First-principles data

At the rev-vdW-DF2 level, *SiF2CH3 → *SiFCH3 + *F over Ir(111) shows a breaking Si-F bond distance at the TS of 2.44 Å, a rigid-slab imaginary frequency at the first-order saddle point, given as a positive number of 194 cm-1, a Bader charge on the adsorbate in the transition state (net) of 0.17 e and a change in forward activation energy on including zero-point energy of -0.05 eV.